Calculated properties

| Compound | Symmetry | Case | Functional | Remark | Result |
|---|---|---|---|---|---|
| TiGa | I41/amd | (001) surface, 19.2 Å film | HSE06 | - | electronic density of states near the Fermi level (within about 0.2 eV) 0.460 states/eV per atom |
| Po | Pm-3m | (311) surface, 7.0 Å film | HSE06 | - | vacuum work function 4.80 eV |
| trigonal MnTiTe4 | P-3m1 | - | r2SCAN+rVV10 | - | a 3.830 Å; lattice parameter c 12.79 Å |
| HfO2 | Pca21 | Sn substituting for Hf, 1 in 8 | PET-OMat-S (machine-learned potential) | - | substitution energy 6.16 eV |
| InGeTe | C2/m | - | r2SCAN+D3(BJ) | - | volume per atom 31.2 A^3/atom |
| Ru4RhAl5 | - | (110) film, about 9 Å thick ({310} on the underlying cubic axes), with Pt for the outermost Al | PBEsol | - | electronic density of states near the Fermi level (within about 0.2 eV) 1.026 states/eV per atom |
| trigonal LuLi2KSb2 | P-3m1 | (11-20) facet, slab thickness = 11.5 Å | rMS-RPBEl | - | ionization energy 3.46 eV |
| hexagonal Sn2Zn3CuPt | P63/mmc | - | r2SCAN | - | a 4.297 Å; lattice parameter c 15.38 Å |
| tetragonal InAg3Mg4 | P4/mmm | thallium at the indium position (Tl(In)), 1 out of 4 | PBEsol | - | substitution energy 0.13 eV |
| orthorhombic TaYN2O | Ima2 | - | vdW-DF2 | - | E_f -2.13 eV/atom |
| LaNi2Al3 | P6/mmm | neutral Ni-on-Al antisite, 36-atom cell | r2SCAN | - | electronic density of states near the Fermi level (within about 0.4 eV) 0.659 states/eV per atom |
| Nb2CuSe6 | - | antimony at the selenium position (Sb(Se)) (site 2 of 3) in a sheet, 1 out of 18 | r2SCAN+rVV10 | - | electronic density of states near the Fermi level (within about 0.4 eV) 0.380 states/eV per atom |
| cubic NiAuSb | F-43m | (110) facet, slab thickness = 4.2 Å | r2SCAN | - | electronic density of states near the Fermi level (within about 0.2 eV) 0.832 states/eV per atom |
| cubic RuCaSrBaO6 | F-43m | - | PBEsol+SOC | not the ground state | electronic density of states near the Fermi level (within about 0.4 eV) 0.404 states/eV per atom; largest on-site spin moment 1.158 Bohr magnetons; largest magnitude of the atomic orbital moment μL 0.065 Bohr magnetons |
| tetragonal Al3TiN4 | I4/mmm | (100) facet, slab thickness = 4.1 Å | HSE03 | doubtful: it includes the strain energy of another functional's geometry | surface formation energy 1.46 J/m² |
| Sc2Ni3Si | P63/mmc | - | PBEsol | - | volume per atom 13.4 A^3/atom |